First-principles data

In2S4Te (space group I4/m); r2SCAN+rVV10 shifted to the HSE06 gap; refractive index for 589 nm light polarised normal to the c axis 3.20; refractive index along the c axis at 589 nm 2.58
I9Nb6S (space group P-1); r2SCAN+rVV10 shifted to the HSE06 gap; refractive index at 589 nm at 60° to the c axis 2.41; refractive index at 589 nm at 30° to the c axis 2.61; index of refraction at 26° to the a-axis for a wavelength of 589 nm 2.86
AlLiP2Rb2 (space group Ibam); r2SCAN+rVV10 shifted to the HSE06 gap; n_a(589 nm) 2.62; index of refraction along b at a wavelength of 589 nm 2.59; refractive index along the c axis at 589 nm 2.70
O11Ta2W2 (space group C2); r2SCAN shifted to the HSE06 gap; refractive index n for 589 nm light polarised almost normal to the a–b plane 1.95; index of refraction along b at a wavelength of 589 nm 1.96; index of refraction at 8° to the a-axis for a wavelength of 589 nm 2.01
Co2CuO7Rb4 (space group P-1); r2SCAN+U shifted to the HSE06 gap; index of refraction at 39° to the a-axis for a wavelength of 589 nm 1.75; index of refraction at 42° to the b-axis for a wavelength of 589 nm 1.89; index of refraction at 48° to the b-axis for a wavelength of 589 nm 2.06
F5MgU (space group C2/c); r2SCAN+U shifted to the HSE06 gap; refractive index at 589 nm at 7° to the c axis 1.53; index of refraction along b at a wavelength of 589 nm 1.53; refractive index nearly perpendicular to (100) at a wavelength of 589 nm 1.54
C6H5AgN2O2S (space group P21/c); r2SCAN+rVV10 shifted to the HSE06 gap; refractive index n for 589 nm light polarised almost normal to the a–b plane 1.75; index of refraction at 7° to the a-axis for a wavelength of 589 nm 2.12; index of refraction along b at a wavelength of 589 nm 2.15
BaYAgS3 (space group Cmcm); r2SCAN shifted to the HSE06 gap; n_a(589 nm) 2.56; index of refraction along b at a wavelength of 589 nm 2.49; refractive index along the c axis at 589 nm 2.54
Li2NiPb2PdSc2 (space group P-4m2); r2SCAN shifted to the HSE06 gap; refractive index for 589 nm light polarised normal to the c axis 4.73; refractive index along the c axis at 589 nm 4.54
α-thorium tetrachloride; r2SCAN+rVV10 shifted to the HSE06 gap; refractive index for 589 nm light polarised normal to the c axis 1.94; refractive index along the c axis at 589 nm 2.00
RbKCdO2 (space group I4mm); r2SCAN shifted to the HSE06 gap; refractive index for 589 nm light polarised normal to the c axis 1.74; refractive index along the c axis at 589 nm 2.06
MnO6PdY2 (space group P21/c); r2SCAN+U shifted to the HSE06 gap; refractive index at 589 nm normal to the ab plane 4.07; n_a(589 nm) 5.03; index of refraction along b at a wavelength of 589 nm 5.30
YSc3C2S2 (space group P3m1); r2SCAN shifted to the HSE06 gap; refractive index for 589 nm light polarised normal to the c axis 3.50; refractive index along the c axis at 589 nm 3.84
Al3F19Sr5 (space group I4/m); r2SCAN shifted to the HSE06 gap; refractive index for 589 nm light polarised normal to the c axis 1.45; refractive index along the c axis at 589 nm 1.46
lithium tetrachloroiodate (LiICl4) (space group P21/c); r2SCAN+rVV10 shifted to the HSE06 gap; index of refraction along b at a wavelength of 589 nm 1.97; refractive index n for 589 nm light polarised almost normal to the a–b plane 2.29; index of refraction at 4° to the a-axis for a wavelength of 589 nm 2.61
F8Hg2PbSr (space group I-4m2); r2SCAN shifted to the HSE06 gap; refractive index for 589 nm light polarised normal to the c axis 1.77; refractive index along the c axis at 589 nm 1.76
AuBr2K5O2 (space group Pbam); r2SCAN+rVV10 shifted to the HSE06 gap; n_a(589 nm) 1.79; index of refraction along b at a wavelength of 589 nm 1.80; refractive index along the c axis at 589 nm 1.75
MoO2(OH)2·H2O (space group Pc); r2SCAN+rVV10 shifted to the HSE06 gap; index of refraction at 21° to the a-axis for a wavelength of 589 nm 1.93; index of refraction along b at a wavelength of 589 nm 2.01; refractive index at 589 nm at 34° to the c axis 2.02 [experiment: MoO3(H2O)2 (sidwillite, P21/c): refractive index = 2.21 (at 589 nm, middle principal value)]
Cr3FO12Sr5 (space group P21); r2SCAN+U shifted to the HSE06 gap; index of refraction along b at a wavelength of 589 nm 1.96; refractive index n for 589 nm light polarised almost normal to the a–b plane 1.97; index of refraction at 7° to the a-axis for a wavelength of 589 nm 1.98
Br2CsF (space group P4/mmm); r2SCAN+rVV10 shifted to the HSE06 gap; refractive index for 589 nm light polarised normal to the c axis 1.58; refractive index along the c axis at 589 nm 2.52
Fe3Mn2O24P6W (space group R3); r2SCAN+U shifted to the HSE06 gap; refractive index for 589 nm light polarised normal to the c axis 1.94; refractive index along the c axis at 589 nm 2.09
barium zirconium sulfide (BaZrS3) (space group C2/m); r2SCAN+rVV10 shifted to the HSE06 gap; refractive index at 589 nm normal to the ab plane 2.73; index of refraction along b at a wavelength of 589 nm 2.51; n_a(589 nm) 2.62
BiCd2InO6 (space group R3); r2SCAN shifted to the HSE06 gap; refractive index for 589 nm light polarised normal to the c axis 2.40; refractive index along the c axis at 589 nm 2.41
MgZnSeS (space group R3m); r2SCAN shifted to the HSE06 gap; refractive index for 589 nm light polarised normal to the c axis 2.33; refractive index along the c axis at 589 nm 2.27